Computed values

formula, symmetry, method, result
ordered LiBaP0.5As0.5, "P-6m2, No. 187", PBEsol, wavenumber of the lowest-lying optical phonon at the Brillouin zone centre (negative if imaginary) 62.78 cm^-1
PtHf3Se8, "P-3m1, No. 164", rVV10, wavenumber of the lowest-lying optical phonon at the Brillouin zone centre (negative if imaginary) 15.69 cm^-1
V2LuYO8, "I-4, No. 82", PBEsol, wavenumber of the lowest-lying optical phonon at the Brillouin zone centre (negative if imaginary) 126.0 cm^-1; direction-averaged optical dielectric constant 5.199; static refractive index n(0) averaged over directions 2.280; linear birefringence (e-ray index minus o-ray index) -0.111
ordered Al2Sb0.5As0.5Bi, "I-4, No. 82", MACE-MPA-0 (machine-learned potential), wavenumber of the lowest-lying optical phonon at the Brillouin zone centre (negative if imaginary) 60.80 cm^-1